crystal & symmetry & system & theory & remark & result \\
\hline
entrance-channel complex of the gas-phase RhCl(PF3)2 + N2H4 → Rh(NH2)2Cl(PF3)2 oxidative addition & - & calculated as a singlet & ωB97X-D3(BJ) & - & entropy difference ΔS vs. free reactants (298 K, 1 bar) -170.0 J/(mol K); sum of Hirshfeld atomic charges Σq over the fragment from reactant 1 -0.21 e \\
indium monobismuthide & P4/nmm & r2SCAN structure & r2SCAN + spin-orbit coupling + Boltzmann transport with a constant mean free path & not checked against measurements; without dispersion, so weakly bound layers or chains may lie too far apart & three-axis-averaged transverse orbital Δρ/ρ(0) at Bℓ = 100 T nm (ℓ the mean free path) 3.6 %; three-axis-averaged transverse orbital Δρ/ρ(0) at Bℓ = 1000 T nm (ℓ the mean free path) 120 %; longitudinal orbital magnetoresistance Δρ/ρ at Bℓ = 100 T nm, averaged over three axes 0.69 %; longitudinal orbital magnetoresistance Δρ/ρ at Bℓ = 1000 T nm, averaged over three axes 8.4 % \\
aqueous conversion of [Ca(OH)(H2O)6]⁺ (capped trigonal prismatic, singlet) to [Ca(OH)(H2O)5]⁺ (octahedral, singlet) & - & balanced by liquid water & ωB97M-V/SMD//B3LYP-D4 with no outer waters & not checked against measurements & ΔG° at 25 °C -6.0 kJ/mol \\
indium gallium zinc oxide & P2/m & gallium–zinc complex (Ga$_{Zn}$–Zn$_{Ga}$), Ga and Zn ordered in rows, charge +1, spin 1/2, about C1 symmetry, nucleus: Ga with 4 O at 1.86 to 1.90 Å, part of the defect, 4.17 Å from the atom with the most spin & DD-PBE0 on HSE06 geometries & the isotropic part lacks core polarization & ⁶⁹Ga isotropic hyperfine coupling -2.46 MHz; anisotropic part (A∥ − a$_{iso}$)/2 of the ⁶⁹Ga hyperfine interaction 0.21 MHz \\
the gas-phase ion-pair formation e⁻ + AlH2(OEt) → AlH(OEt)⁺ + H⁻ + e⁻ & - & - & B2GP-PLYP-D3(BJ)//ωB97X-D3(BJ) & not checked against measurements & thermodynamic threshold energy at 0 K 9.69 eV \\
non-crystalline In-Ga oxide of metal composition In:Ga = 2:1 & - & O atom (bonded to 4 In; 2.72 Å from the defect) at interstitial H (charge +1; as a hydroxyl; nearest metals In at 2.4 Å, In at 2.6 Å, In at 2.7 Å, In at 2.7 Å and Ga at 2.9 Å) & LAK on r2SCAN geometries & such values missed their lab check; a learned potential made the glass; the sign means little, as η is near 1 & C_Q(¹⁷O) -3.17 MHz \\
aqueous cleavage of the Si-N bond of Si(OH)3-N(SiH3)2 (a cluster model of silicon nitride) by water (helped by NH4⁺) & - & 3 further explicit waters, etchant at 1 mol/L, associative path & r2SCAN-D4/SMD//B3LYP-D4 & this method missed its lab check; the change with temperature is unreliable; ωB97M-V's Si-N barriers are far below those from measured etch rates & base-10 logarithm of the per-bond Eyring rate in s⁻¹ at 80 °C and an etchant concentration of 1 mol L⁻¹ -1.9 \\
near-interface regular Zr–O bond, a-ZrO$_{2}$ on a-SiO$_{2}$ & - & 2.1 Å into the amorphous ZrO2 from interface 1, total charge 0, reaction: Zr-O + H2O → Zr-OH + H-O & HSE06 & one path at one site in one model; the bonds that change differ from those named; an end point may not be fully relaxed; may include a change elsewhere in the stack; the path dips below its end; not checked against measurements & reaction energy 1.41 eV \\
initially bare C-type (bixbyite) Y$_{2}$O$_{3}$(111) after HF adsorption to a surface coverage of 0.5 per square nanometer & - & 1.94 nm² cell & r2SCAN+rVV10 & from a provisional projection & mean ICOHP in the starting surface of the yttrium–oxygen back bonds that remain intact, surface Y subsequently bonded to 1 added F -4.04 eV; bond-averaged ICOHP for intact back bonds from surface Y with 1 added F to neighboring O, after modification -3.68 eV \\
V_O defect in amorphous In-Ga-Zn oxide, In/Ga/Zn = 1/2/1 & - & Fermi level at the conduction band minimum, against ½O2 & HISS & a learned potential made the glass; not checked against measurements & formation energy standard deviation among defect sites, charge +2 0.82 eV; formation energy standard deviation among defect sites, charge 0 0.32 eV \\
gas-phase dissociative electron attachment e⁻ + TeH(OMe) → Te(OMe) + H⁻ & - & - & B2GP-PLYP-D3(BJ)//ωB97X-D3(BJ) & not checked against measurements & thermodynamic threshold energy at 0 K 2.01 eV \\
ordered Hf$_{0.5}$Zr$_{0.5}$O$_{2}$ & P-1 & interstitial fluorine atom (F$_{i}$), an ordered alloy & DD-RSH-CAM & a lower state may be missing; the guest may have taken a host atom's site; this method missed its lab check & q$_{max}$ (stable charge states) 1 e \\